DFT results

HSE06 gives ordered HgSe$_{0.5}$S$_{0.5}$ (P$\bar{4}$m2) a calculated band gap with spin-orbit coupling of 0.00 eV.
r²SCAN gives NaClF$_{5}$ (Cmcm) an electrons per atom (filled shells, Cl 3p) of 3.0, a band centre from the Fermi level (filled shells, Cl 3p) of -7.50 eV, an electrons per atom (filled shells, F 2p) of 5.4 and a band centre from the Fermi level (filled shells, F 2p) of -3.89 eV.
r2SCAN+U gives CsLaCoO4 (P21/m) a net moment of 0.00 μB/atom.
r²SCAN predicts that Sc3CrFe8 (R3m) has a resistivity times mean free path along worst axis of 22.6 ×10⁻¹⁶ Ω m² and a spin polarisation of current of 65 %.